First-principles data

amorphous SiO2 with 4.1 F per nm², etch step (*O)2SiF2 + HF(g) + NH3(g) → (*O)SiF3 + *OH + NH3(g) (HF breaking the Si-O back bond, with NH3 as the proton's relay; once the site has reacted with 1 HF), at the Si that starts bonded to F at 1.56, F at 1.57, O at 1.60 and O at 1.60 Å, whose 1.60 Å bond breaks, 1.45 nm² cell; transition-state theory on HSE06-D3(BJ)//r²SCAN+rVV10 with a ωB97M-V cluster correction (remark: r2SCAN+rVV10 missed its lab check on barriers; one patch of a glass that a learned potential made; one site of one small amorphous model; the products lie above the transition state; the surface is metastable, as it has a lower form); log10 of the barrier-crossing rate constant in s⁻¹, from an intermediate, at 25 °C 9.1; log10 of the barrier-crossing rate constant in s⁻¹, from an intermediate, at 250 °C 11.1; log10 of the barrier-crossing rate constant in s⁻¹, from an intermediate, at 600 °C 12.2